formula, space group, method, result
MnAlCl6, No. 5, HSE06 hybrid DFT, maximum absolute site-projected moment within Mn spheres 3.74 Bohr magnetons
Zr3Co2PtAl3, No. 189, r2SCAN meta-GGA, magnetic moment per atom 0.00 μB per atom